Calculations on a C dangling bond (backed by three Si, a C adatom over a second-layer C) with added F near the interface of SiO2 on the polar faces of 4H-SiC (model 2) (0.4 Å into the amorphous SiO2 from interface 1, the Si face (0001) of 4H-SiC against SiO2) with DFT (r2SCAN) (remark: one site in one model; the site was built around H, so may be tight; a lower structure may be missing; not checked against measurements) yield a detachment energy of fluorine as a free atom, with the charge state staying at 0 of 4.80 eV, an energy released on capture of an isolated fluorine atom from vacuum (EF − EV = 0 in 4H-SiC) of 2.75 eV, an E_bind(F) (isolated-atom reference, exothermic positive, EF at midgap of 4H-SiC) of 4.05 eV and a fluorine binding energy referenced to the isolated atom in the n-type limit (Fermi energy at the CBM of 4H-SiC, positive if favorable) of 4.80 eV.
Calculations on an iron dopant on an aluminum site in rhombohedral perovskite LaAlO3 (overall spin moment 3 μB when the defect charge is +2, 2 μB when it is +1) with HISS (remark: the spin is unsure; such barriers missed their lab check, and real ones can be far lower) yield a classical hole-capture energy barrier from the crossing of the configuration-coordinate curves, initial charge +1 of 0.01 eV and a Marcus-theory energy barrier to hole capture, initial charge +1 of 0.00 eV.
With BEEF-vdW on rev-vdW-DF2 geometries, we obtain for an ordered monolayer of the phosphonic acid C10H6F17O3P (R-PO(OH)2 → RPO3H* + ½ H2, R = 1H,1H,2H,2H-perfluorodecyl) on (111) face of bare iridium (packing density 3.14 molecules/nm², 2 per supercell) (remark: this kind of calculation missed its lab check; such changes were mostly too negative) a work function shift relative to the uncoated surface of -0.16 eV.
Calculations on Os_Al at the 1/2⟨110⟩ edge dislocation in Al (No. 225) (b = 1/2⟨110⟩, ξ ∥ ⟨112⟩, (111) glide plane, defect repeated periodically every 9.8 Å along the line) with DFT (PBEsol) yield a nearest-neighbor distance of Os in the bulk of 2.75 Å and a Löwdin charge of Os in the bulk of 0.17 e.